{"formula": "InP", "sg": "F4̄3m, no. 216", "case": "Ge on P's site at the In core of the 30° Shockley partial, Burgers vector 1/6⟨112⟩, line along ⟨110⟩, glide plane (111), core structure: glide set, with its core atoms paired along the line, one defect per 16.7 Å of line", "xc": "r2SCAN meta-GGA", "remark": "this method missed its lab check in Si", "defect–dislocation interaction energy at defect charge q = 0, with attraction counted as positive [eV]": 0.75}
{"formula": "Si", "sg": "Fd3̄m, no. 227", "case": "W on Si's site at the perfect screw dislocation, Burgers vector 1/2⟨110⟩, line along ⟨110⟩, core structure: glide set, reconstructed with a double period, one defect per 15.4 Å of line", "xc": "HSE06 on r²SCAN geometries", "remark": "the same calculation in r2SCAN missed its lab check", "binding energy to the dislocation (positive = attractive) at a Fermi level 0.22 eV above the VBM [eV]": 1.06, "binding energy to the dislocation (positive = attractive) at a Fermi level 0.95 eV above the VBM [eV]": 1.10}